Computed values

CuPt-ordered InGaAs2 in R3m by HSE => calculated bandgap energy 0.48 eV [experiment: Ga0.5In0.5As (alloy, F-43m): band gap 0.75 eV]
Cd$_3$SnSe$_4$ in I4/mmm by GGA-PBEsol => calculated bandgap energy 0.00 eV